ThIrAl (P-62m) was studied in r²SCAN+D3(BJ), where its mean atomic volume equals 20.4 A^3/atom.